Crystal	Case	Theory	Remark	Core-level Hf 4f7/2 binding-energy shift (relative to the substrate's own line) [eV]
hydroxylated m-HfO₂(-111) slab with 2.3 singly coordinated and 2.3 bridge-bonded OH groups per nm² of surface	surface Hf atom (bonded to 6 O, and to N of the adsorbate; 1.5 Å below the adsorbate-free surface's top heavy atom) beside intact adsorbed SiH(NMe2)3, coverage 0.76 per nm²	PBEsol ΔSCF on r²SCAN+rVV10 geometries	its lab check passed, but had no case like this; less sure for a transition metal in a compound	0.17